{"compound": "CaPd₂GeSi", "space_group": "P4/nmm", "method": "HISS", "V/N [Å³/atom]": 18.1}
{"compound": "TaNb3B4", "space_group": "Pm-3m", "system": "-1.6% uniaxial strain along [110]", "method": "DFT (r2SCAN)", "electronic density of states near the Fermi level (within about 0.2 eV) [states/eV per atom]": 0.208, "total energy per atom referenced to zero strain [meV/atom]": 3.518, "uniaxial stress (+ tensile, − compressive) [GPa]": -5.868}
{"compound": "In5C3N", "space_group": "P63mc", "method": "DFT (PBEsol)", "lowest optical phonon frequency at Γ (imaginary shown as negative) [cm⁻¹]": 32.25}
{"compound": "LaIn₂", "space_group": "P6/mmm", "method": "hybrid DFT (HSE06)", "remark": "doubtful: it includes the strain energy of another functional's geometry", "ΔHf [eV/atom]": -0.64}
{"compound": "Zn₃CdGa₂N₂O₄", "space_group": "P1", "system": "[100] axis strained by +1.5%, remaining dimensions unchanged", "method": "DFT (r2SCAN)", "CBM effective mass [m_e]": 0.16}
{"compound": "BaPdSn₂", "space_group": "Cmcm", "method": "hybrid DFT (HSE06)", "ΔHf [eV/atom]": -0.79}
{"compound": "UH2O4", "space_group": "Cmce", "method": "DFT (PBEsol)", "lowest optical phonon frequency at Γ (imaginary shown as negative) [cm⁻¹]": 56.89, "⟨ε∞⟩": 4.382, "zero-frequency electronic refractive index (directional average)": 2.093, "observed": "UH2O4 (β, Pbca): refractive index = 1.735 (at 589 nm, least principal value)"}
{"compound": "C₆H₉N₃S₂", "space_group": "P2₁", "system": "-1.5% equibiaxial strain in (001)", "method": "rVV10", "V/N [Å³/atom]": 11.2}
{"compound": "TaMnNi₅Rh", "space_group": "Pmmm", "system": "uniaxial strain ∥ [010]: +1.6%", "method": "DFT (r2SCAN)", "net spin moment [μB/atom]": 0.68}
{"compound": "Sc5Pt4Li", "space_group": "P4/mmm", "system": "-1.6% biaxial strain in the (001) plane", "method": "DFT (r2SCAN)", "electronic density of states near the Fermi level (within about 0.2 eV) [states/eV per atom]": 0.701, "direction-averaged in-plane stress σip (positive for tension) [GPa]": -2.567}
{"compound": "Sr2SnMg2Se5", "space_group": "I4mm", "method": "DFT (PBEsol)", "hole effective mass mh* harmonically averaged over directions [m_e]": 0.169}
{"compound": "Ga₄Al₃NSb₆", "space_group": "R3m", "method": "MACE-MPA-0 (machine-learned potential)", "remark": "without LO-TO splitting", "highest Γ-point phonon frequency [cm⁻¹]": 538}